Simulation summary

formula  system  method  remark  result
dissociation of adsorbed MoOCl4 into adsorbed MoCl4 and O on I-covered, Si-terminated tetragonal MoSi2(112) (5.6 I nm⁻²)  slab cell with a surface area of 1.24 nm²  harmonic transition-state theory on RPBE//rev-vdW-DF2  the surface itself rearranges; the layer rearranges into a higher form than its reference, and a lower one may exist; the barrier may be too high, as the path starts above the reactants' lowest state; the search may have missed a lower arrangement of the layer; may be too fast, as any rise to the separated fragments isn't counted; the reactant is unbound in this method, so this means little  log₁₀ of the forward rate constant kf (s⁻¹) at 200 °C -12.5; log₁₀ of the forward rate constant kf (s⁻¹) at 300 °C -8.2; log₁₀ of the forward rate constant kf (s⁻¹) at 400 °C -5.2
dissociation of adsorbed Al(CH3)2 into adsorbed Al(CH3) and CH3 on the Al-terminated NiAl(100) surface  -  harmonic transition-state theory on r²SCAN+rVV10//rev-vdW-DF2  the same calculation in rev-vdW-DF2 missed its lab check on barriers  log₁₀ of the forward rate constant kf (s⁻¹) at 200 °C 10.8; log₁₀ of the forward rate constant kf (s⁻¹) at 300 °C 11.1; log₁₀ of the forward rate constant kf (s⁻¹) at 400 °C 11.3; log10 of the reverse rate coefficient in s⁻¹ per surface site at 300 °C, for unit coverages of the reacting species 3.4